Simulation summary

At the PBEsol (partly with r2SCAN force constants) + T-matrix and Boltzmann transport level, a fluorine atom occupying an oxygen lattice site (F_O) in ZnInGaO4 (#160) (defects of charge +1 on oxygen sites surrounded by 1 Ga and 3 Zn, ordered structural model, phonon scattering by carriers ignored, mean over crystal directions) (remark: the same calculation in r2SCAN missed its lab check on dopants that give free carriers; the defect's scattering is probably a little low; the real, disordered material conducts heat much less well) shows a defect density threshold for 10% suppression of κph at T = 300 K of 6.7e+19 per cm³. At the HSE06 (partly with r2SCAN force constants) + T-matrix and Boltzmann transport level, a hydrogen atom occupying a carbon lattice site (H_C) in 3C-SiC (q = +3, without phonon-carrier scattering) (remark: the same calculation in r2SCAN missed its lab check on dopants that give free carriers; the defect's scattering is probably a little low; from a small supercell, whose images affect the defect strongly; rough, as an atom is too loosely held to be harmonic) shows a defect density threshold for 10% suppression of κph at T = 300 K of 1.8e+18 per cm³ and a defect density threshold for 50% suppression of κph at T = 300 K of 3.7e+19 per cm³. According to r2SCAN + T-matrix and Boltzmann transport, a strontium atom occupying an indium lattice site (Sr_In) in bixbyite In2O3 (#206) (In(S6) site, q = -1, without phonon-carrier scattering) (remark: this method missed its lab check on dopants that give free carriers; the defect's scattering is probably a little low) has a defect density threshold for 10% suppression of κph at T = 300 K of 1.1e+20 per cm³. At the r2SCAN + T-matrix and Boltzmann transport level, a cobalt atom occupying a gallium lattice site (Co_Ga) in β-Ga2O3 (octahedral Ga position, charge q = 0, isotropic average) (remark: this method missed its lab check) shows a defect density threshold for 10% suppression of κph at T = 300 K of 3.1e+20 per cm³. According to PBEsol (partly with r2SCAN force constants) + T-matrix and Boltzmann transport, Ge on Mg's site in MgO (Fm-3m) (neutral) (remark: the same calculation in r2SCAN missed its lab check) has a defect density threshold for 10% suppression of κph at T = 300 K of 2.9e+19 per cm³ and a defect density threshold for 50% suppression of κph at T = 300 K of 4.7e+20 per cm³. According to r2SCAN + T-matrix and Boltzmann transport, an arsenic atom occupying a phosphorus lattice site (As_P) in cubic GaP (charge-neutral) (remark: this method missed its lab check) has a defect density threshold for 10% suppression of κph at T = 300 K of 1.4e+19 per cm³ and a defect density threshold for 50% suppression of κph at T = 300 K of 2.3e+20 per cm³. According to PBEsol (partly with r2SCAN force constants) + T-matrix and Boltzmann transport, Bi on Si's site in zinc-blende GeSi (F-43m) (ordered model, charge +1, no free-carrier scattering) (remark: the same calculation in r2SCAN missed its lab check on dopants that give free carriers; from a small supercell, whose images affect the defect strongly; the real, disordered material conducts heat much less well) has a defect density threshold for 10% suppression of κph at T = 300 K of 6.8e+17 per cm³ and a defect density threshold for 50% suppression of κph at T = 300 K of 3.4e+19 per cm³. According to PBEsol (partly with r2SCAN force constants) + T-matrix and Boltzmann transport, a phosphorus atom occupying an aluminum lattice site (P_Al) in wurtzite AlN (charge state 0, orientational average) (remark: the same calculation in r2SCAN missed its lab check) has a defect density threshold for 10% suppression of κph at T = 300 K of 3.2e+18 per cm³ and a defect density threshold for 50% suppression of κph at T = 300 K of 5.5e+19 per cm³.